[r2SCAN on r2SCAN+rVV10 geometries] chlorine-passivated Si(100)-2×1 surface with a single Cl on every dimer atom, surface Si atom (bonded to 3 Si, and to N of the adsorbate; 1.8 Å below the adsorbate-free surface's top heavy atom; one of 2 alike) beside reacted Sn(NMe2)4 (split into C4H12Cl2N2Sn (with Cl2 from the slab, with no bond to the surface) and 2 × C2H6N (on Si)), coverage 0.85 per nm² (remark: other products may be lower): Bader charge of Si (ground state) = 1.04 e, Bader charge of Si (with the core hole, counting its charge) = -0.16 e, range of the initial-state Si 2p3/2 shifts over the like atoms (highest less lowest) = 0.30 eV
[r2SCAN on r2SCAN+rVV10 geometries] bare Ir(111) slab, Si atom (bonded to 3 C and Cl) of intact adsorbed SiMe3Cl, coverage 0.98 per nm² (remark: at best metastable, as a reacted form is lower): Bader charge of Si (ground state) = 2.78 e, Bader charge of Si (with the core hole, counting its charge) = 1.84 e, adsorbate's gain of Bader electrons with the core hole (which overstates the charge transfer) = 0.44
[r²SCAN] alpha-quartz SiO2 (P3221), Sn on Si's site next to interstitial H, charge +1, atom: Si with 4 O at 1.59 to 1.71 Å, 2.3 Å from the defect: Bader charge of Si (ground state) = 3.22 e, change in the Bader charge of Si (from the perfect crystal) = -0.01 e
[r²SCAN] beta-Si₃N₄ (No. 176), silicon-site germanium, charge 0, atom: Si with 4 N at 1.72 to 1.74 Å, 3.1 Å from the defect: Bader charge of Si (ground state) = 3.11 e, change in the Bader charge of Si (from the perfect crystal) = 0.00 e
[r²SCAN] 4H-SiC (P63mc), interstitial Ru, 4H polytype, charge -2, atom: Si with 4 C at 1.87 to 2.00 Å and 1 Ru at 2.28 Å, 2.3 Å from the defect: Bader charge of Si (ground state) = 2.63 e, change in the Bader charge of Si (from the perfect crystal) = -0.10 e
[r2SCAN on r2SCAN+rVV10 geometries] clean NiSi(010) surface (indexed in Pnma with b as the shortest axis), surface Si atom (bonded to 4 Ni and Si, and to Ga of the adsorbate; 0.2 Å above the adsorbate-free surface's top heavy atom; one of 2 alike) beside reacted GaCl3 (split into Cl2Ga (on Ni and Si) and Cl (on Si)), coverage 0.89 per nm² (remark: the thin slab distorts; the surface is metastable, as it has a lower form; other products may be lower): Bader charge of Si (ground state) = 0.17 e, Bader charge of Si (with the core hole, counting its charge) = -0.59 e
[r2SCAN on r2SCAN+rVV10 geometries] pristine C54 TiSi₂(001), surface Si atom (bonded to 3 Si and 4 Ti, and to C of the adsorbate; 0.2 Å above the adsorbate-free surface's top heavy atom) beside intact adsorbed acetylacetone (enol), coverage 0.64 per nm² (remark: the thin slab distorts; the surface is metastable, as it has a lower form): Bader charge of Si (ground state) = 0.17 e, Bader charge of Si (with the core hole, counting its charge) = -0.54 e
[r2SCAN on r2SCAN+rVV10 geometries] adsorbate-free (111) surface of CoSi₂ with Si/Co/Si as its top three atomic layers, surface Si atom (bonded to 3 Co and 2 Si, and to C of the adsorbate; level with the adsorbate-free surface's top heavy atom; one of 2 alike) beside reacted hexafluorobutadiene (split into C4F5 (on Co and Si) and F (on Si)), coverage 0.91 per nm² (remark: other products may be lower): Bader charge of Si (ground state) = 1.05 e, Bader charge of Si (with the core hole, counting its charge) = -0.02 e